Crystal & System & Theory & Remark & Segregation energy from its most stable site in bulk Rh (negative if bound) (most stable site) [eV] \\
\hline
Mo segregated at the fcc Rh Σ5 (310)[001] symmetric tilt GB & 1.09 solute atoms per nm² & RPBE & the same calculation in r2SCAN missed its lab check & -0.19 \\